First-principles data

InGaZnO₄ with an amorphous structure, O atom (neighbours Zn at 1.93 Å (which has 4 O), Ga at 1.95 Å (4 O), Zn at 2.11 Å (5 O), In at 2.22 Å (6 O); 3.79 Å from the defect) at interstitial H (charge -1; as H on metal; nearest metals Ga at 1.9 Å, In at 1.9 Å, Ga at 3.2 Å, Ga at 3.2 Å and Ga at 3.4 Å) by HSE06 ΔSCF on r²SCAN geometries (remark: not checked against measurements; a learned potential made the glass; usually not the lowest form at this charge; includes a lasting rearrangement of the glass; without the cell's charged background, about 0.2 eV higher per unit of positive charge) -> O 1s chemical shift in binding energy, referenced to the average of all O sites in the defect-free film -0.61 eV
low quartz (SiO₂), Nb_Si, charge +1, atom: O with 1 Si at 1.65 Å and 1 Nb at 1.83 Å, 1.8 Å from the defect by r²SCAN ΔSCF (remark: such values missed their lab check) -> O 1s binding energy shift with respect to the pristine bulk 0.97 eV, initial-state term of ΔEB(O 1s) (defective minus perfect crystal) 1.91 eV, screening contribution to the O 1s binding-energy shift with respect to the pristine crystal -0.94 eV